Q: What does r2SCAN molecular dynamics give for one impact of a neutral 6.8 eV Xe atom on Pt(111) without adsorbates (angle to normal: 45°, impact parameters: 1.84 Å and 1.91 Å (two top-layer Pt atoms), slab temperature: 0 K, depth origin: topmost host atom, positive downward) (remark: one trajectory, not a mean)?
A: The ΔE_pot(t = 113 fs) is 2.10 eV, the ΔE_pot(t = 134.2 fs) is 1.88 eV, the ΔE_pot(t = 189.1 fs) is 1.74 eV, the ΔE_pot(t = 242.4 fs) is 1.70 eV, the ΔE_pot(t = 295.2 fs) is 1.56 eV and the ΔE_pot(t = 348.2 fs) is 0.90 eV.

Task: estimate the r2SCAN molecular dynamics result for one impact of a neutral 25 eV Ar atom on initially bare Si(100), with buckled dimers (p(2×2)), after adding 10.2 Cl per nm² (incident along the normal, aimed at a point 0.1 Å from the highest Si atom, on a line that passes 1.85 Å from Cl 1.0 Å above the top and 0.10 Å from Si at the top, slab at 0 K, depths below the host's highest atom, negative above it) (remark: one trajectory, not a mean).
Answer: ΔE_pot(t = 1.2 fs) -0.02 eV, ΔE_pot(t = 7.1 fs) 0.10 eV, ΔE_pot(t = 13.1 fs) 1.02 eV, ΔE_pot(t = 19.2 fs) 4.73 eV, ΔE_pot(t = 26.5 fs) 12.77 eV and ΔE_pot(t = 30.4 fs) 15.33 eV